Calculated properties

Compound, Space group, Case, Functional, Calculated minimum direct energy gap [eV]
MgSnO3, #160, (0001) plane strained biaxially by -2%, hybrid DFT (HSE06), 1.538
KScHf2O6, #123, -, hybrid DFT (HSE06), 3.528